r2SCAN+rVV10 shifted to the HSE06 gap predicts that Na(H2S)(SeH) [C2/m, No. 12] has a threshold energy for direct absorption of 1 per micrometer of 4.12 eV, a calculated offset of the absorption onset above the band gap of 0.05 eV, a threshold energy for direct absorption of 10 per micrometer of 4.80 eV, an α_dir(589 nm) of 0.00 per μm and an ideal solar conversion efficiency of a 0.5 micron thick PV cell without phonon-assisted absorption of 0.0 %.

r2SCAN+rVV10 gives Li3TaSeS3 [R3m] an avg. Bader charge (Li) of 0.89 e, an avg. Bader charge (Ta) of 1.93 e, an avg. Bader charge (Se) of -1.09 e and an avg. Bader charge (S) of -1.17 e.